DFT results

Calculations on C8H8ClN3O5Ru (P-1) with r2SCAN+rVV10 yield a mean Bader charge on ruthenium atoms of 1.14 e, a mean Bader charge on carbon atoms of 0.81 e, a mean Bader charge on oxygen atoms of -1.10 e, a mean Bader charge on nitrogen atoms of -1.09 e, a mean Bader charge on hydrogen atoms of 0.22 e and a mean Bader charge on chlorine atoms of -0.62 e.